{"formula": "orthorhombic LaRhGe2", "sg": "No. 63", "case": "(1 1 0) face", "xc": "r2SCAN+rVV10", "surface energy γ [J m-2]": 1.43}
{"formula": "cubic TaCu26", "sg": "No. 225", "xc": "r2SCAN", "enthalpy of formation [eV atom⁻¹]": 0.06}